Computed values

| Crystal | Symmetry | Case | Functional | Result |
|---|---|---|---|---|
| YZrZn2(110) surface | Fm-3m, No. 225 | film thickness 4.8 Å | r2SCAN | mean distance to the nearest neighbour 2.759 Å; distance between the film's outermost nuclei 3.392 Å; shortest distance between two atoms 2.567 Å |
| Li2BaSiTe4 | I-42m | (100) surface, 15.0 Å film | HSE06 | mean distance to the nearest neighbour 2.706 Å; distance between the film's outermost nuclei 14.47 Å; shortest distance between two atoms 2.489 Å |
| bismuth selenobromide (BiSeBr) | P63mc, No. 186 | 2D sheet, 2-layer | HSE06+D3 | mean distance to the nearest neighbour 2.906 Å; height between the outermost atoms 9.981 Å; mean spacing of the layers 6.562 Å |
| Co2Ni | - | (001)-oriented film, t_film ≈ 10 Å, surface ∥ parent {100}_cubic, outermost Co → Fe | PBEsol | mean distance to the nearest neighbour 2.429 Å; height between the outermost atoms 8.577 Å; distance from a replaced site to the nearest atom of the rest of the film 2.427 Å |
| MgPd3Cu2(10-10) surface | P-3m1, No. 164 | film thickness 14.7 Å | r2SCAN | mean distance to the nearest neighbour 2.564 Å; distance between the film's outermost nuclei 13.34 Å; shortest distance between two atoms 2.514 Å |
| AgSn2Se3(010) surface | Immm, No. 71 | film thickness 11.4 Å | r2SCAN | mean distance to the nearest neighbour 2.694 Å; distance between the film's outermost nuclei 8.734 Å; shortest distance between two atoms 2.603 Å |
| Ti2WRh(110) surface | P4/mmm, No. 123 | film thickness 8.7 Å | r2SCAN | mean distance to the nearest neighbour 2.632 Å; distance between the film's outermost nuclei 6.518 Å; shortest distance between two atoms 2.566 Å |
| Mg2Rh6C | Fm-3m | (111) surface, 13.6 Å film | r2SCAN | mean distance to the nearest neighbour 2.177 Å; distance between the film's outermost nuclei 11.47 Å; shortest distance between two atoms 1.994 Å |
| LaPdCuSn2(100) surface | P4/nmm, No. 129 | film thickness 9.0 Å | r2SCAN | mean distance to the nearest neighbour 2.727 Å; distance between the film's outermost nuclei 7.332 Å; shortest distance between two atoms 2.581 Å |
| BaIrPtGa2 | P4/nmm | (100) surface, 4.4 Å film | r2SCAN | mean distance to the nearest neighbour 2.561 Å; distance between the film's outermost nuclei 2.753 Å; shortest distance between two atoms 2.457 Å |
| EuAuAs(11-20) surface | P63/mmc, No. 194 | film thickness 8.8 Å | PBEsol | mean distance to the nearest neighbour 2.691 Å; distance between the film's outermost nuclei 6.808 Å; shortest distance between two atoms 2.505 Å |
| Ba2SrWO6(010) surface | C2/m, No. 12 | film thickness 6.0 Å | HSE06 | mean distance to the nearest neighbour 2.094 Å; distance between the film's outermost nuclei 4.920 Å; shortest distance between two atoms 1.799 Å |
| lithium oxide (Li2O) | Fm-3m, No. 225 | (311)-oriented surface, film thickness 18.0 Å | HSE06 | mean distance to the nearest neighbour 1.901 Å; distance between the film's outermost nuclei 16.93 Å; shortest distance between two atoms 1.701 Å |
| Ru3Al2B2 | Cmmm | (100) surface, 7.6 Å film | r2SCAN | mean distance to the nearest neighbour 2.195 Å; distance between the film's outermost nuclei 6.145 Å; shortest distance between two atoms 1.818 Å |
| Zr2VTe4(001) surface | C2/m, No. 12 | film thickness 12.1 Å | r2SCAN | mean distance to the nearest neighbour 2.774 Å; distance between the film's outermost nuclei 11.71 Å; shortest distance between two atoms 2.680 Å |
| Sr4Ca3Au2(010) surface | C2/m, No. 12 | film thickness 4.1 Å | r2SCAN | mean distance to the nearest neighbour 2.989 Å; distance between the film's outermost nuclei 4.708 Å; shortest distance between two atoms 2.831 Å |